First-principles data

Cs2CoS3 (C2/m), element: Cs | r2SCAN | average binding energy Eb of Cs in the voids of the host lattice: 1.80 eV atom⁻¹ | volume increase of the Cs-filled structure relative to the unfilled host: 14.2 % | ΔE vs. competing phases (Cs-filled host): 53 meV/atom